formula & case & method & remark & ionisation energy (from the bulk band edge, polarization's positive face) [eV] \\
\hline
a free-standing (100) film of 6 cation layers cut from polar orthorhombic (Pca21) Hf0.5Zr0.5O2 & polar axis c, Hf and Zr in alternate planes, at +3% biaxial strain, bare & HSE06 on r²SCAN+rVV10 geometries & this method missed its lab check; it may have no barrier to the lower form; only metastable; the k-mesh can miss a band edge & 8.00 \\